Relaxed structures from a DFT study of an O vacancy near the interface of orthorhombic HfO2(100) on amorphous SiO2

They can include metastable forms and reference structures, such as a clean host or a free molecule. Learned potentials proposed many of the starting structures, and made any amorphous part.

A periodic cell (Hf50O173Si37), relaxed in r2SCAN:
260
Lattice="11.2608 0 0 0.0512 11.2991 0 0 0 25.829" pbc="T T T"
O 9.636 7.975 0.005
O 11.153 10.227 0.027
O 6.697 1.077 0.141
O 2.866 6.014 0.169
O 4.929 7.639 0.216
O 9.262 1.905 0.303
O 0.333 6.76 0.327
O 7.231 8.84 0.269
O 4.845 4.135 0.431
O 2.44 10.915 0.385
Hf 2.401 1.839 0.943
Hf 9.068 4.112 0.954
Hf 1.083 4.952 0.953
Hf 3.539 9.291 1.083
Hf 11.246 8.577 1.181
Hf 4.615 5.874 1.288
Hf 6.801 10.687 1.251
Hf 10.421 0.612 1.434
Hf 5.873 2.788 1.36
Hf 8.192 7.375 1.404
O 8.752 10.697 1.744
O 4.221 1.585 1.783
O 10.861 3.676 1.838
O 6.553 6.171 1.875
O 1.847 8.413 1.887
O 0.948 1.084 2.444
O 7.673 3.311 2.424
O 2.018 3.39 2.43
O 5.318 10.046 2.397
O 9.893 7.891 2.55
O 8.857 5.579 2.575
O 4.15 7.872 2.64
O 6.466 1.009 2.722
O 3.226 5.557 2.667
O 10.995 10.185 2.664
O 0.722 6.088 2.948
O 5.296 3.967 3.05
O 7.479 8.615 2.996
O 3.02 10.662 3.022
O 9.764 1.607 3.124
Hf 4.595 0.509 3.601
Hf 0.265 2.836 3.607
Hf 2.415 7.287 3.607
Hf 7.036 5.085 3.651
Hf 9.237 9.649 3.701
Hf 7.915 1.803 4.016
Hf 3.421 4.047 4.017
Hf 10.263 6.261 4.016
Hf 5.63 8.551 3.958
Hf 1.264 10.827 3.967
O 3.47 1.948 4.459
O 10.289 4.196 4.521
O 5.798 6.487 4.476
O 1.248 8.735 4.493
O 8.064 11.044 4.523
O 0.506 1.275 5.006
O 9.522 8.062 5.04
O 5.035 10.311 5.014
O 7.268 3.545 5.062
O 2.735 5.799 5.116
O 1.662 3.53 5.213
O 8.433 5.791 5.208
O 3.92 8.045 5.236
O 10.672 10.315 5.23
O 6.142 1.286 5.3
O 4.647 4.24 5.726
O 0.166 6.493 5.726
O 6.907 8.781 5.685
O 2.431 11.034 5.727
O 9.111 2 5.785
Hf 0.075 8.582 6.248
Hf 2.278 1.792 6.273
Hf 9.075 4.045 6.309
Hf 4.552 6.321 6.266
Hf 6.814 10.847 6.267
Hf 10.317 0.601 6.561
Hf 8.083 7.391 6.579
Hf 3.629 9.635 6.598
Hf 5.827 2.86 6.653
Hf 1.367 5.109 6.655
O 6.393 6.192 7.104
O 1.914 8.497 7.117
O 8.637 10.782 7.141
O 4.107 1.719 7.169
O 10.908 3.947 7.163
O 0.769 1.162 7.582
O 9.859 7.924 7.62
O 5.382 10.2 7.64
O 7.612 3.402 7.722
O 3.151 5.633 7.688
O 8.743 5.654 7.822
O 4.266 7.939 7.836
O 11.009 10.155 7.779
O 6.498 1.144 7.942
O 1.995 3.362 7.904
O 0.764 6.232 8.343
O 7.498 8.531 8.325
O 5.235 3.926 8.421
O 3.049 10.785 8.358
Hf 9.196 9.721 8.848
Hf 4.717 0.64 8.933
Hf 0.164 2.88 8.925
Hf 6.914 5.198 8.896
Hf 2.499 7.402 8.861
Hf 1.203 10.793 9.127
Hf 10.164 6.407 9.162
Hf 7.899 1.933 9.322
Hf 3.407 4.025 9.334
Hf 5.681 8.674 9.273
O 1.208 8.733 9.636
O 5.67 6.575 9.671
O 10.259 4.335 9.803
O 8.23 11.23 9.916
O 3.504 1.948 9.962
O 0.6 1.226 10.091
O 2.712 5.819 10.241
O 9.557 8.149 10.208
O 5.122 10.434 10.234
O 10.666 10.337 10.325
O 7.263 3.706 10.393
O 8.369 5.963 10.373
O 3.865 8.171 10.508
O 6.15 1.457 10.594
O 1.595 3.534 10.614
O 6.966 8.927 10.946
O 4.626 4.291 11.04
O 11.251 6.543 11.004
O 9.112 2.209 11.104
O 2.24 10.82 11.093
Hf 4.44 6.386 11.422
Hf 0.128 8.639 11.413
Hf 2.16 1.559 11.487
Hf 9.004 4.273 11.467
Hf 9.965 0.425 11.629
Hf 6.709 10.935 11.638
Hf 1.228 5.262 11.835
Hf 8.208 7.546 11.818
Hf 5.889 3.047 12.088
O 6.36 6.34 12.135
O 1.822 8.212 12.272
Hf 3.345 9.484 12.264
O 10.807 3.986 12.492
O 8.448 11.055 12.539
O 0.282 1.484 12.595
O 3.009 5.792 12.812
O 3.472 1.007 12.919
O 9.871 8.168 12.861
O 10.973 10.298 12.894
O 8.763 5.796 12.957
O 5.175 10.355 13.046
O 6.089 1.265 13.102
O 4.604 7.725 13.14
O 1.893 3.279 13.24
O 7.461 3.789 13.198
Si 0.279 2.876 13.395
Si 6.086 7.207 13.55
O 7.277 8.25 13.527
O 4.538 3.416 13.571
Si 4.786 0.511 13.746
O 0.798 5.845 13.759
Si 10.323 9.272 13.987
Si 7.807 5.138 14.118
O 2.728 9.859 14.139
Si 2.28 6.113 14.301
Si 3.157 3.502 14.363
O 6.47 5.987 14.595
O 0.332 8.712 14.802
O 10.997 2.692 14.856
Si 1.906 8.917 15.144
O 9.196 9.615 15.098
O 2.883 4.875 15.161
O 2.563 7.431 15.163
O 4.753 0.673 15.374
O 2.836 2.333 15.445
O 8.7 4.969 15.45
O 0.393 0.297 15.95
Si 11.033 1.763 16.178
Si 4.083 1.823 16.337
O 9.498 7.352 16.398
O 5.02 3.158 16.499
O 9.482 1.555 16.586
Si 9.204 8.943 16.59
Si 9.399 5.768 16.686
O 1.837 9.519 16.667
O 10.795 5.016 17.029
Si 0.6 10.457 17.12
O 0.558 2.623 17.299
O 7.468 3.097 17.252
O 7.78 9.147 17.392
O 10.45 9.659 17.368
Si 6.009 3.597 17.701
O 3.666 1.389 17.849
Si 8.652 2.182 17.819
Si 11.052 3.809 18.095
O 6.068 5.171 18.11
O 8.61 5.576 18.069
O 0.943 11.275 18.478
O 7.986 0.98 18.657
O 9.69 3.106 18.667
Si 7.065 8.911 18.859
O 5.545 2.765 19.007
Si 7.316 5.81 18.967
O 5.45 9.057 19.148
Si 4.246 1.856 19.311
O 0.678 4.315 19.32
O 7.296 7.379 19.27
O 1.27 6.896 19.67
Si 8.415 0.099 19.936
O 7.786 9.94 19.878
Si 0.334 10.937 19.936
O 10.048 11.286 19.974
O 4.721 0.552 20.112
O 0.518 9.356 20.089
O 3.284 2.664 20.359
O 7.46 5.059 20.385
Si 1.163 5.428 20.351
O 3.069 8.738 20.386
Si 1.54 8.227 20.56
Si 4.68 8.786 20.574
O 2.632 5.104 20.908
O 0.981 0.472 21.112
O 5.08 4.355 21.173
O 7.983 0.889 21.253
O 5.173 7.429 21.316
Si 3.568 3.905 21.402
O 0.178 5.506 21.641
Si 4.69 0.185 21.694
Si 6.58 4.621 21.663
O 5.073 9.915 21.676
O 1.087 7.916 22.091
O 7.229 3.27 22.242
O 3.26 0.437 22.338
Si 7.237 1.675 22.41
Si 1.69 0.673 22.533
O 5.741 1.08 22.533
O 6.491 5.772 22.804
Si 0.452 6.599 22.813
Si 5.45 7.017 22.862
O 3.388 3.671 23.004
O 1.398 2.15 23.132
O 4.073 6.679 23.625
O 1.233 10.892 23.642
O 10.35 6.753 23.661
O 6.159 8.216 23.719
O 8.088 1.41 23.767
O 1.605 6.179 23.85
Si 2.524 2.853 24.11
Si 2.811 6.942 24.642
O 3.319 1.735 24.943
O 2.637 8.472 25.139
Si 10.138 6.426 25.25
Si 5.86 8.675 25.222
Si 1.14 11.069 25.229
Si 7.896 1.923 25.259
O 1.88 3.577 25.473
O 10.63 4.775 25.504
O 7.402 3.422 25.618
O 5.187 10.099 25.607
O 0.583 1.238 25.752
O 8.591 5.881 25.799

A periodic cell (Hf50O173Si37, charge -2), relaxed in r2SCAN:
260
Lattice="11.2608 0 0 0.0512 11.2991 0 0 0 25.829" pbc="T T T"
O 9.633 7.955 0.017
O 11.152 10.191 0.023
O 6.685 1.059 0.128
O 2.877 5.993 0.159
O 4.935 7.604 0.227
O 9.256 1.896 0.313
O 0.349 6.761 0.323
O 7.229 8.828 0.272
O 4.849 4.138 0.389
O 2.432 10.896 0.394
Hf 2.366 1.824 0.969
Hf 9.06 4.108 0.974
Hf 1.096 4.965 1.019
Hf 3.532 9.28 1.118
Hf 11.226 8.559 1.212
Hf 4.606 5.841 1.325
Hf 6.785 10.676 1.266
Hf 5.846 2.789 1.351
Hf 8.175 7.357 1.421
Hf 10.402 0.592 1.452
O 8.738 10.686 1.729
O 4.194 1.592 1.783
O 10.848 3.672 1.851
O 6.547 6.161 1.877
O 1.839 8.395 1.876
O 7.636 3.301 2.408
O 1.987 3.36 2.433
O 5.289 10.027 2.397
O 0.924 1.065 2.45
O 3.121 5.535 2.62
O 8.838 5.557 2.582
O 4.126 7.836 2.65
O 9.866 7.872 2.565
O 6.433 1.002 2.692
O 10.973 10.171 2.667
O 0.669 6.077 2.949
O 5.239 4.02 2.994
O 7.451 8.606 2.988
O 2.996 10.653 3.025
O 9.737 1.596 3.12
Hf 4.572 0.515 3.618
Hf 0.222 2.828 3.639
Hf 2.384 7.274 3.631
Hf 7.028 5.074 3.683
Hf 9.219 9.622 3.723
Hf 7.877 1.791 4.01
Hf 3.372 4.048 4.015
Hf 5.608 8.532 3.973
Hf 1.242 10.823 3.994
Hf 10.219 6.217 4.074
O 3.447 1.96 4.459
O 5.766 6.471 4.466
O 1.229 8.729 4.48
O 8.011 11.02 4.476
O 10.246 4.157 4.551
O 0.47 1.27 5.02
O 7.213 3.51 5.021
O 9.489 8.038 5.049
O 5 10.296 5.013
O 2.712 5.794 5.103
O 6.078 1.264 5.23
O 1.624 3.536 5.196
O 8.393 5.766 5.236
O 3.894 8.04 5.24
O 10.654 10.287 5.216
O 4.602 4.255 5.698
O 0.161 6.476 5.717
O 6.862 8.744 5.682
O 2.394 11.035 5.735
O 9.03 1.933 5.792
Hf 6.77 10.836 6.245
Hf 2.209 1.82 6.318
Hf 4.522 6.327 6.28
Hf 0.06 8.557 6.262
Hf 9.045 3.946 6.44
Hf 10.255 0.544 6.589
Hf 5.728 2.838 6.606
Hf 8.054 7.369 6.61
Hf 3.6 9.646 6.617
Hf 1.356 5.088 6.706
O 8.607 10.658 7.04
O 4.067 1.665 7.148
O 6.358 6.182 7.114
O 1.914 8.49 7.094
O 10.919 3.955 7.186
O 0.695 1.181 7.602
O 7.413 3.427 7.633
O 9.834 7.914 7.61
O 5.369 10.189 7.647
O 3.13 5.661 7.684
O 6.495 1.116 7.827
O 11.037 10.109 7.754
O 2.016 3.357 7.866
O 8.72 5.629 7.87
O 4.254 7.952 7.851
O 0.754 6.31 8.312
O 7.476 8.509 8.337
O 5.153 3.908 8.412
O 3.027 10.792 8.357
Hf 9.173 9.78 8.835
Hf 4.745 0.643 8.925
Hf 10.953 2.751 8.918
Hf 6.855 5.15 8.896
Hf 2.487 7.421 8.866
Hf 8.009 1.899 9.122
Hf 1.181 10.851 9.121
Hf 10.17 6.468 9.175
Hf 3.321 3.993 9.342
Hf 5.684 8.677 9.289
O 1.225 8.782 9.635
O 5.668 6.583 9.67
O 8.027 11.146 9.811
O 3.51 1.917 9.94
O 10.546 4.521 9.954
O 0.623 1.266 10.143
O 2.694 5.836 10.224
O 9.54 8.195 10.21
O 5.075 10.437 10.253
O 10.653 10.363 10.321
O 7.318 3.664 10.391
O 8.385 5.962 10.358
O 6.124 1.481 10.549
O 3.865 8.171 10.536
O 9.419 2.262 10.743
O 1.79 3.544 10.802
O 4.676 4.314 11.016
O 0.03 6.668 11.011
O 6.942 8.928 10.989
O 2.226 10.828 11.099
Hf 9.049 4.284 11.369
Hf 4.441 6.372 11.419
Hf 0.162 8.693 11.41
Hf 2.196 1.603 11.494
Hf 10.113 0.512 11.594
Hf 6.734 10.989 11.574
Hf 1.176 5.261 11.797
Hf 8.219 7.553 11.803
Hf 5.917 3.053 12.025
O 6.384 6.327 12.118
Hf 3.375 9.531 12.223
O 1.835 8.289 12.316
O 8.439 0.006 12.425
O 10.789 3.969 12.538
O 0.335 1.505 12.666
O 2.968 5.802 12.771
O 3.489 1.002 12.932
O 8.803 5.79 12.912
O 9.875 8.21 12.859
O 10.97 10.347 12.906
O 5.209 10.356 13.042
O 6.1 1.283 13.077
O 7.529 3.748 13.157
O 4.627 7.674 13.171
O 1.894 3.3 13.339
Si 0.299 2.905 13.452
Si 6.115 7.166 13.544
O 4.558 3.43 13.554
O 7.309 8.208 13.555
Si 4.816 0.51 13.728
O 0.785 5.847 13.762
Si 10.335 9.305 13.978
Si 7.864 5.105 14.062
O 2.779 9.892 14.147
Si 2.277 6.128 14.266
Si 3.196 3.535 14.37
O 6.52 5.926 14.57
O 0.342 8.77 14.814
O 10.973 2.702 14.902
O 2.936 4.926 15.148
O 2.55 7.444 15.142
Si 1.934 8.942 15.113
O 9.206 9.642 15.101
O 4.796 0.686 15.368
O 8.756 4.961 15.414
O 2.881 2.377 15.479
O 0.416 0.306 15.964
Si 11.048 1.763 16.203
Si 4.132 1.832 16.326
O 9.521 7.358 16.385
O 5.076 3.164 16.499
Si 9.229 8.949 16.576
O 9.507 1.531 16.651
Si 9.422 5.769 16.653
O 1.869 9.522 16.66
O 10.815 5.026 17.041
Si 0.63 10.448 17.112
O 0.575 2.623 17.328
O 7.509 3.12 17.28
O 7.805 9.149 17.395
O 10.473 9.656 17.371
Si 6.041 3.614 17.704
O 3.72 1.399 17.848
Si 8.678 2.196 17.858
O 8.62 5.59 18.037
Si 11.076 3.822 18.105
O 6.082 5.191 18.106
O 0.973 11.263 18.479
O 7.986 1.015 18.706
O 9.715 3.127 18.699
Si 7.09 8.913 18.858
O 5.573 2.794 19.018
Si 7.34 5.819 18.953
O 5.474 9.058 19.157
Si 4.28 1.872 19.311
O 0.708 4.33 19.326
O 7.325 7.385 19.278
O 1.309 6.902 19.684
O 7.81 9.942 19.878
Si 0.357 10.938 19.934
Si 8.435 0.101 19.954
O 10.069 11.292 19.96
O 4.756 0.568 20.117
O 0.536 9.357 20.093
O 3.31 2.67 20.362
O 7.474 5.057 20.367
Si 1.188 5.436 20.366
O 3.09 8.75 20.408
Si 1.559 8.235 20.579
Si 4.704 8.793 20.587
O 2.651 5.1 20.93
O 0.992 0.468 21.121
O 5.095 4.354 21.198
O 8.013 0.854 21.293
O 5.199 7.436 21.323
Si 3.584 3.898 21.427
O 0.188 5.519 21.641
Si 4.706 0.198 21.698
Si 6.605 4.62 21.657
O 5.1 9.93 21.677
O 1.084 7.927 22.099
O 7.265 3.265 22.213
O 3.269 0.44 22.328
Si 7.259 1.674 22.424
Si 1.699 0.673 22.549
O 5.753 1.099 22.536
O 6.529 5.777 22.79
Si 0.462 6.602 22.829
Si 5.469 7.009 22.872
O 3.392 3.653 23.021
O 1.4 2.152 23.134
O 4.092 6.648 23.614
O 1.245 10.886 23.648
O 10.36 6.742 23.673
O 6.16 8.209 23.732
O 8.102 1.415 23.778
O 1.631 6.176 23.833
Si 2.516 2.848 24.14
Si 2.835 6.929 24.648
O 3.3 1.713 24.951
O 2.671 8.462 25.121
Si 5.852 8.652 25.245
Si 1.134 11.045 25.243
Si 7.891 1.914 25.278
Si 10.145 6.412 25.271
O 1.871 3.567 25.496
O 10.636 4.773 25.529
O 7.397 3.414 25.61
O 5.177 10.078 25.616
O 0.564 1.213 25.75
O 8.588 5.868 25.799

A periodic cell (Hf50O173Si37, charge -1, net moment 1 μB), relaxed in r2SCAN:
260
Lattice="11.2608 0 0 0.0512 11.2991 0 0 0 25.829" pbc="T T T"
O 9.635 7.969 0.012
O 11.153 10.213 0.025
O 6.692 1.07 0.131
O 2.87 6.006 0.167
O 4.931 7.624 0.222
O 9.26 1.901 0.304
O 0.339 6.763 0.328
O 7.229 8.837 0.27
O 4.848 4.139 0.409
O 2.436 10.909 0.39
Hf 2.385 1.835 0.956
Hf 9.064 4.111 0.962
Hf 1.087 4.959 0.983
Hf 3.536 9.29 1.103
Hf 11.237 8.573 1.196
Hf 4.611 5.86 1.306
Hf 6.795 10.685 1.258
Hf 10.413 0.606 1.442
Hf 5.862 2.79 1.352
Hf 8.184 7.371 1.413
O 8.747 10.694 1.736
O 4.209 1.592 1.782
O 10.855 3.673 1.842
O 6.551 6.169 1.874
O 1.843 8.406 1.882
O 0.938 1.079 2.445
O 7.657 3.308 2.412
O 2.003 3.379 2.432
O 5.306 10.04 2.397
O 3.18 5.549 2.649
O 8.848 5.572 2.578
O 4.139 7.859 2.645
O 9.882 7.885 2.558
O 6.451 1.01 2.704
O 10.986 10.182 2.665
O 0.699 6.083 2.949
O 5.272 3.994 3.02
O 7.467 8.613 2.993
O 3.01 10.661 3.021
O 9.753 1.604 3.123
Hf 4.587 0.514 3.609
Hf 0.247 2.833 3.623
Hf 2.402 7.284 3.619
Hf 7.032 5.081 3.663
Hf 9.231 9.642 3.714
Hf 7.899 1.798 4.012
Hf 3.402 4.049 4.018
Hf 10.243 6.245 4.04
Hf 5.621 8.543 3.965
Hf 1.252 10.83 3.98
O 3.457 1.953 4.458
O 10.267 4.18 4.528
O 5.784 6.479 4.47
O 1.242 8.738 4.487
O 8.032 11.035 4.493
O 0.495 1.278 5.011
O 7.249 3.531 5.038
O 9.505 8.054 5.045
O 5.018 10.304 5.013
O 2.727 5.799 5.11
O 1.652 3.536 5.211
O 8.42 5.778 5.227
O 3.911 8.042 5.239
O 10.664 10.31 5.223
O 6.105 1.28 5.261
O 4.632 4.247 5.711
O 0.167 6.492 5.717
O 6.88 8.759 5.683
O 2.421 11.036 5.729
O 9.07 1.97 5.796
Hf 2.246 1.798 6.288
Hf 4.542 6.323 6.273
Hf 0.066 8.578 6.253
Hf 6.789 10.843 6.253
Hf 9.058 4.012 6.358
Hf 10.277 0.575 6.596
Hf 5.789 2.85 6.634
Hf 8.068 7.388 6.599
Hf 3.616 9.637 6.61
Hf 1.36 5.112 6.67
O 6.381 6.188 7.107
O 1.916 8.489 7.105
O 8.62 10.687 7.069
O 4.083 1.711 7.17
O 10.915 3.969 7.151
O 0.746 1.155 7.59
O 9.848 7.92 7.616
O 5.376 10.194 7.644
O 7.52 3.415 7.671
O 3.143 5.631 7.685
O 8.739 5.637 7.849
O 4.259 7.94 7.844
O 11.035 10.121 7.764
O 6.508 1.126 7.881
O 1.955 3.361 7.917
O 0.76 6.271 8.329
O 7.486 8.517 8.336
O 5.199 3.919 8.416
O 3.044 10.788 8.359
Hf 9.192 9.762 8.839
Hf 4.744 0.646 8.931
Hf 0.046 2.868 8.921
Hf 6.895 5.174 8.896
Hf 2.49 7.409 8.863
Hf 1.196 10.819 9.122
Hf 7.996 1.896 9.233
Hf 10.163 6.45 9.173
Hf 3.374 4.013 9.334
Hf 5.682 8.672 9.283
O 1.218 8.755 9.638
O 5.666 6.572 9.671
O 10.396 4.446 9.882
O 8.124 11.172 9.89
O 3.508 1.937 9.955
O 0.603 1.245 10.108
O 2.703 5.822 10.232
O 9.549 8.182 10.215
O 5.101 10.437 10.242
O 10.665 10.358 10.329
O 7.29 3.699 10.389
O 8.379 5.97 10.37
O 3.862 8.17 10.522
O 6.145 1.471 10.565
O 1.639 3.53 10.666
O 9.221 2.212 10.987
O 4.634 4.294 11.029
O 11.276 6.611 11.011
O 6.937 8.914 10.976
O 2.23 10.828 11.097
Hf 9.019 4.275 11.429
Hf 4.441 6.381 11.419
Hf 0.145 8.669 11.415
Hf 2.173 1.579 11.485
Hf 10.021 0.449 11.639
Hf 6.722 10.956 11.607
Hf 1.202 5.262 11.812
Hf 8.212 7.551 11.814
Hf 5.905 3.047 12.043
O 6.368 6.324 12.13
Hf 3.359 9.507 12.248
O 1.829 8.251 12.297
O 10.799 3.98 12.515
O 8.466 11.118 12.513
O 0.302 1.489 12.63
O 2.986 5.795 12.787
O 3.479 1.002 12.919
O 8.778 5.789 12.939
O 9.876 8.183 12.864
O 10.984 10.314 12.914
O 5.189 10.354 13.048
O 6.096 1.271 13.08
O 7.493 3.764 13.178
O 4.614 7.699 13.154
O 1.901 3.284 13.261
Si 0.293 2.888 13.416
Si 6.097 7.18 13.549
O 7.292 8.219 13.549
O 4.553 3.417 13.556
Si 4.801 0.513 13.732
O 0.791 5.842 13.758
Si 10.331 9.278 13.989
Si 7.828 5.117 14.093
O 2.75 9.871 14.146
Si 2.278 6.117 14.28
Si 3.179 3.513 14.353
O 6.486 5.949 14.586
O 0.336 8.729 14.817
O 11.01 2.703 14.881
O 2.907 4.892 15.145
Si 1.92 8.923 15.132
O 9.202 9.622 15.104
O 2.559 7.431 15.153
O 4.776 0.685 15.366
O 2.855 2.352 15.45
O 8.722 4.963 15.435
O 0.407 0.299 15.96
Si 11.048 1.764 16.189
Si 4.103 1.831 16.325
O 9.509 7.351 16.398
O 5.04 3.166 16.498
O 9.497 1.552 16.603
Si 9.218 8.942 16.588
Si 9.407 5.764 16.673
O 1.853 9.516 16.667
O 10.802 5.014 17.035
Si 0.616 10.45 17.118
O 0.568 2.619 17.321
O 7.483 3.104 17.26
O 7.794 9.146 17.398
O 10.463 9.655 17.373
Si 6.022 3.604 17.701
O 3.688 1.397 17.842
Si 8.663 2.185 17.827
Si 11.06 3.811 18.103
O 6.075 5.179 18.109
O 8.614 5.578 18.057
O 0.959 11.266 18.481
O 7.989 0.987 18.665
O 9.697 3.11 18.68
Si 7.077 8.91 18.861
O 5.557 2.776 19.009
Si 7.327 5.813 18.963
O 5.46 9.055 19.152
Si 4.258 1.864 19.306
O 0.682 4.321 19.328
O 7.31 7.38 19.277
O 1.282 6.898 19.678
Si 8.423 0.101 19.939
O 7.795 9.942 19.881
Si 0.343 10.937 19.936
O 10.056 11.29 19.968
O 4.732 0.558 20.11
O 0.523 9.356 20.095
O 3.295 2.669 20.356
O 7.465 5.057 20.379
Si 1.169 5.432 20.361
O 3.076 8.741 20.392
Si 1.546 8.23 20.569
Si 4.688 8.788 20.579
O 2.637 5.102 20.917
O 0.985 0.471 21.117
O 5.084 4.357 21.182
O 7.994 0.886 21.259
O 5.182 7.433 21.32
Si 3.573 3.902 21.412
O 0.181 5.513 21.645
Si 4.695 0.192 21.692
Si 6.588 4.623 21.662
O 5.08 9.922 21.674
O 1.087 7.921 22.096
O 7.239 3.271 22.235
O 3.263 0.443 22.332
Si 7.246 1.677 22.413
Si 1.693 0.676 22.54
O 5.747 1.087 22.529
O 6.505 5.777 22.799
Si 0.456 6.602 22.823
Si 5.455 7.016 22.868
O 3.389 3.663 23.01
O 1.397 2.153 23.133
O 4.078 6.667 23.621
O 1.24 10.891 23.645
O 10.354 6.753 23.669
O 6.156 8.216 23.726
O 8.094 1.411 23.767
O 1.616 6.18 23.846
Si 2.519 2.852 24.124
Si 2.82 6.939 24.648
O 3.309 1.727 24.946
O 2.651 8.47 25.133
Si 5.854 8.666 25.234
Si 1.138 11.06 25.236
Si 7.894 1.919 25.263
Si 10.141 6.423 25.261
O 1.876 3.575 25.483
O 10.633 4.777 25.514
O 7.402 3.419 25.609
O 5.181 10.091 25.613
O 0.575 1.229 25.75
O 8.59 5.878 25.8
